rhombohedral YCo₂Zn (R3m, rhombohedral) | HSE06 | magnetization M: 0.8 Bohr magnetons per atom
tetragonal Rh₂ZnGe (P4/mmm, tetragonal), Ir_Rh center, substitution level 1/16 | HSE06 | DOS within ~0.4 eV of EF: 0.295 states/eV per atom